First-principles data

r2SCAN gives Ba2AgMg (Amm2) a bulk modulus of 17 GPa.

PBEsol gives Mg4Cu3AgAl4 (P2/m) a volume of 16 Å³/atom.